Simulation summary

Crystal; System; Theory; Remark; Result
substitutional Cl on the Si site at the Si-terminated CoSi₂(111)/Ru(0001) coincidence interface; most stable site, 1 solute atom per 0.86 nm² of interface area, commensurate at 7:13 surface cells, rotation 5.2°, ε(Ru) = 2% and 2%; r2SCAN; an idealized interface, with no sites tried inside the Ru; "shortest Cl–Co interatomic distance involving the solute 2.19 Å; shortest Cl–Ru interatomic distance involving the solute 2.24 Å; shortest Cl–Si interatomic distance involving the solute 2.71 Å; Bader charge of the Cl solute -0.59 e; Voronoi volume of the Cl solute 13.9 Å³"
Cl substituting for Si at the coincidence interface of B20 CoSi(001) with Ta-terminated WC-type TaN(0001); most stable site, one solute atom per 1.54 nm², matched at 8:21 surface cells, rotated by 0°, TaN strained by -0.5% and -1.5%; r2SCAN; "an idealized interface, with no sites tried inside the TaN; the host has moments that may be an artifact; the interface was relaxed in a higher electronic state"; "shortest Cl–Co interatomic distance involving the solute 2.07 Å; shortest Cl–Ta interatomic distance involving the solute 2.40 Å; shortest Cl–Si interatomic distance involving the solute 2.75 Å; Bader charge of the Cl solute -0.67 e; Hirshfeld magnetic moment on the Cl solute atom 0.00 μ_B; Voronoi volume of the Cl solute 13.5 Å³"
Cl substituting for Si at the coincidence interface of B20 CoSi(001) with Ti(0001); most stable site, 1 solute atom per 1.15 nm² of interface area, commensurate at 6:15 surface cells, rotation 0°, ε(Ti) = 3.4% and -0.5%; r2SCAN; "an idealized interface, with no sites tried inside the Ti; the partner has distorted; a lower structure may exist; a lower, rearranged form isn't counted; the host has moments that may be an artifact; the interface was relaxed in a higher electronic state"; "shortest Cl–Co interatomic distance involving the solute 2.19 Å; shortest Cl–Ti interatomic distance involving the solute 2.32 Å; shortest Cl–Si interatomic distance involving the solute 2.92 Å; Hirshfeld magnetic moment on the Cl solute atom 0.00 μ_B; Voronoi volume of the Cl solute 14.3 Å³"